Calculated properties

the Boltzmann equation for a metal (on r2SCAN's electron-phonon coupling, with PBEsol's spin-orbit correction) run on Sc5SbSe5 (Cm), spin-orbit: if heavy finished: phonon contribution to the electrical resistivity at 300 K = 33.74 micro-ohm cm, phonon-limited resistivity at 300 K along the most conductive direction (r2SCAN, with any spin-orbit correction) = 31.27 micro-ohm cm, resistivity anisotropy ρ_max/ρ_min (r2SCAN, with any spin-orbit correction) = 1.14, conduction-electron mean free path at 300 K calculated with r2SCAN plus any correction for spin-orbit interaction = 6.4 nm, electron transport relaxation time τtr at 300 K (Drude model, r2SCAN, incl. any SOC correction) = 11.9 fs, 300 K resistivity of 8-nm-wide square nanowires from r2SCAN, corrected for spin-orbit interaction where applicable = 59.3 micro-ohm cm